DFT results

| formula | symmetry | case | theory | result |
|---|---|---|---|---|
| TiZr5N6 | Pmmm | - | DFT-PBE | electronic density of states near the Fermi level (within about 0.4 eV) 0.349 states/eV per atom |
| HgMgSe2 | R3m | +1.6% biaxial strain in the (0001) plane, other dimensions held | vdW-DF-C09 | E_strained − E_unstrained 5.189 meV per atom; average in-plane normal stress (+ tensile, − compressive) 1.794 GPa |
| Zn8S7Te | P3m1 | -1.2% uniaxial strain along [11-20] | DFT-PBEsol | strain averaged over the two transverse directions 0.361 % |
| CaHBr | P4/nmm | +2% biaxial strain in the (001) plane | SevenNet-l3i5+D3(BJ) (machine-learned potential) | E_strained − E_unstrained 3.443 meV per atom; average in-plane normal stress (+ tensile, − compressive) 1.392 GPa |